Calculated properties

At the DFT-PBEsol level, the band of the Si-O stretch of OH bonded to Si (mixed with the motion of the slab's own bonds; 3 modes per cell) at the reacting site after the step Al-O-H* + HfCl4 → Al-O-HfCl3* + HCl (earlier: AlMe3 monomer binds at O-H and loses Me as CH4, then H2O replaces the grafted group's Me with OH, releasing CH4 (twice)) on hydroxylated α-cristobalite SiO2(101) (single silanols, 4.9 OH/nm²) (slab model with a cell area of 1.6 nm²) (remark: not checked against measurements; the product may have lower forms) shows an IIR per cell (E ⊥ surface) of 35 km/mol.

According to DFT-PBEsol, the band of the bend of NH bonded to C and two Mo (mixed with the bend of CH bonded to two C and two Mo; the highest in wavenumber of 3 such; one mode per cell) at the reacting site after the step aniline → NHPh* + H* (aniline dissociates at a bond to H) on adsorbate-free Mo(110) (slab model with a cell area of 1.1 nm²) (remark: not checked against measurements; the product may have lower forms) has an IIR per cell (E ⊥ surface) of 2.1 km/mol.

According to r2SCAN+rVV10, the band of the antisymmetric N-H stretch of NH2 bonded to Si (one mode per cell) at the reacting site after the step N-H* + Hf(NMe2)4 → N-Hf(NMe2)3* + HNMe2 on β-Si3N4(10-10) with surface densities of 4.5 nm⁻² for NH2 and 4.5 nm⁻² for NH (slab model with a cell area of 1.3 nm²) (remark: not checked against measurements; the product may have lower forms) has an IIR per cell (E ⊥ surface) of 0.3 km/mol.

At the r2SCAN+rVV10 level, the band of the C-O stretch of O bonded to C and two W (one mode per cell) at the reacting site after the step Ru(dmbd)(CO)3 → Ru(dmbd)(CO)2* + CO* (dmbd = 2,3-dimethylbutadiene) on adsorbate-free W(110) (slab model with a cell area of 1.1 nm²) (remark: not checked against measurements; the product may have lower forms) shows an IIR per cell (E ⊥ surface) of 4.5 km/mol.

At the DFT-PBEsol level, the band of the O-H stretch of hydrogen-bonded OH bonded to Ga (one mode per cell) at the reacting site before the step O-ZrCl3* + H2O → O-ZrCl2(OH)* + HCl (earlier: ZrCl4 binds at O-H and loses Cl as HCl) on a-InGaZnO4 with 6.9 surface OH sites per nm² (slab model with a cell area of 1.2 nm²) (remark: not checked against measurements; one small patch, and a learned potential made the glass; other bonds also changed, which the equation doesn't show; rough, from few k-points) shows a sum of the two in-plane components of the infrared intensity per cell of 650 km/mol.

At the rev-vdW-DF2 level, the band of the torsion of CH3 bonded to C (mixed with the rock of CH3 bonded to C; one mode per cell) at the reacting site after the step Ru(dmbd)(CO)3 → Ru(dmbd)(CO)2* + CO* (dmbd = 2,3-dimethylbutadiene) on bare Al(111) (1.1 nm² cell) (remark: not checked against measurements; the product may have lower forms) shows an IIR per cell (E ⊥ surface) of 0.3 km/mol.

According to rev-vdW-DF2, the band of the antisymmetric C-H stretch of CH3 bonded to Si (2 modes per cell) at the reacting site after the step SiH3CH3(g) → SiH2CH3* + H* (at the two atoms of one dimer (bare Si and bare Si)) on bare Si0.5Ge0.5(001)-2×1 (slab model with a cell area of 2.5 nm²) (remark: not checked against measurements; the product may have lower forms) has an IIR per cell (E ⊥ surface) of 3.4 km/mol.

At the rev-vdW-DF2 level, the band of the bend of IrH bonded to 9 Ir (the lower in wavenumber of 2 such; one mode per cell) at the reacting site after the step Pt(MeCp)Me3 → C9H15Pt* + H* (Pt(MeCp)Me3 dissociates at a C-H bond of the ring's methyl) on Ir(111)-(2×2)-O (fcc hollow, 1/4 ML) (slab model with a cell area of 1.0 nm²) (remark: not checked against measurements; the product may have lower forms) shows an IIR per cell (E ⊥ surface) of 0.0 km/mol.

According to rev-vdW-DF2, the band of the Ru-C stretch of CH3 bonded to Al and Ru (mixed with the Al-C stretch of CH3 bonded to Al and Ru; one mode per cell) at the reacting site after the step AlMe3 → AlMe2* + Me* on adsorbate-free Ru(0001) (slab model with a cell area of 1.0 nm²) (remark: not checked against measurements; the product may have lower forms) has an IIR per cell (E ⊥ surface) of 2.0 km/mol.

At the r2SCAN+rVV10 level, the band of the Si-O stretch of OH bonded to Si (mixed with the bend of OH bonded to Si; motion of the slab's own bonds; 5 modes per cell) at the reacting site after the step O-H* + HfCl4 → O-HfCl3* + HCl on OH-functionalized Si(111) surface with one group bonded to each top-layer Si (slab model with a cell area of 1.2 nm²) (remark: not checked against measurements; an idealized termination; the product may have lower forms) shows an IIR per cell (E ⊥ surface) of 140 km/mol.

According to DFT-PBEsol, the band of the rock of CH3 bonded to N (the higher in wavenumber of 2 such; one mode per cell) at the reacting site after the step SiMe3(NMe2) → SiMe3* + NMe2* on bare monoclinic HfO2(-111) (1.3 nm² cell) (remark: not checked against measurements; the product may have lower forms) has an IIR per cell (E ⊥ surface) of 5.0 km/mol.

At the r2SCAN+rVV10 level, the band of the antisymmetric N-H stretch of hydrogen-bonded NH2 bonded to Ga (one mode per cell) at the reacting site after the step N-H* + SiMe3(NMe2) → N-SiMe3* + HNMe2 on GaN(10-10), with one NH2 on each top Ga and one H on each top N (1.0 nm² cell) (remark: not checked against measurements; the product may have lower forms) shows an IIR per cell (E ⊥ surface) of 3.4 km/mol.

According to rev-vdW-DF2, the band of the scissor of CH2 bonded to two C (mixed with the antisymmetric deformation of CH3 bonded to C; one mode per cell) at the reacting site after the step O-H* + Si(nPr)Cl3 → O-Si(nPr)Cl2* + HCl on hydroxylated α-Al2O3(0001), with 15.3 bridging OH per nm² (1.4 nm² cell) (remark: not checked against measurements; the product may have lower forms) has an IIR per cell (E ⊥ surface) of 0.1 km/mol.

According to DFT-PBEsol, the band of the less bonded S-H stretch of hydrogen-bonded SH2 bonded to Zn (the higher in wavenumber of 2 such; one mode per cell) at the reacting site after the step S-H* + SiMe3(NMe2) → S-SiMe3* + HNMe2 on zinc-blende ZnS(110) with 1 ML of H2S (one per surface Zn), one-third dissociated into SH and H (slab model with a cell area of 1.2 nm²) (remark: not checked against measurements; the product may have lower forms) has an IIR per cell (E ⊥ surface) of 7.6 km/mol.